DFT results

compound	system	functional	remark	shift of the vacuum level from the unmodified surface, relative to the potential deep in the slab [eV]
initially bare diamond(100), with symmetric dimers (2×1), after adsorbing 7.9 HCl per nm²	1.01 nm² cell	RPBE//r2SCAN+rVV10	r2SCAN+rVV10 missed its lab check on level shifts; r2SCAN+rVV10's magnetism here may be an artefact	-0.46